Calculated properties

Q: What does PBE give for rhombohedral CsYO$_2$ [R$\bar{3}$m]?
A: The net spin moment is 0.0 μB per atom.